Computed values

Task: estimate the DD-PBE0 on HSE06 geometries result for a Mn-for-Ti substitution ($\mathrm{Mn_{Ti}}$) in tetragonal strontium titanium trioxide (charge 0, spin 3/2, about C1 symmetry, nucleus: O with 1 Mn at 1.94 Å, 1 Ti at 1.94 Å and 3 Sr at 2.67 to 2.78 Å, 1.94 Å from the atom with the most spin) (remark: some of the distortion may be the host's own; its structure isn't quite that of the measured centre).
Answer: a$_{iso}$(¹⁷O) 0.51 MHz, A$_{dip}$(¹⁷O) (A∥ = A$_{iso}$ + 2A_dip) 2.13 MHz, oxygen-17 quadrupole coupling constant (QCC) -3.84 MHz and net spin within the atom's Voronoi cell 0.015 electrons